{"compound": "Ba2AgAuP2", "space_group": "P-6m2, #187", "method": "r2SCAN+rVV10", "theoretical E_g (with SOC) [eV]": 0.00}
{"compound": "Hf6Ni16Ge7", "space_group": "Fm-3m, #225", "method": "r2SCAN meta-GGA", "Ge 4p orbital occupancy per atom": 3.3, "occupied Ge 4p band centre relative to E_F [eV]": -4.52}
{"compound": "MgNiP4O12", "space_group": "C2/c, #15", "method": "r2SCAN+U", "unsigned quadrupole coupling constant (QCC) of Ni [MHz]": 10.0, "highest-frequency Ni NQR line [MHz]": 5.02}
{"compound": "Na2PaNp2Se6", "space_group": "C2/m, #12", "method": "r2SCAN+rVV10", "conduction-band effective mass [m0]": 1.50}